Calculated properties

At the r²SCAN level, Co$_{2}$Zr$_{2}$TiGe$_{4}$ (Cm, monoclinic) shows an energy of formation of -0.57 eV per atom. At the r²SCAN+D3(BJ)-ATM level, ordered Ga$_{0.625}$Al$_{0.375}$Te$_{0.125}$Se$_{0.875}$ (P3m1, trigonal) shows an energy of formation of -0.69 eV per atom. According to LDA, LaAgAl$_{4}$Ge$_{2}$ (R-3m, rhombohedral) (remark: doubtful: it includes the strain energy of another functional's geometry) has an energy of formation of -0.34 eV per atom. At the BLYP level, WNi2Si3 (Pmc21) shows an energy of formation of -0.21 eV per atom.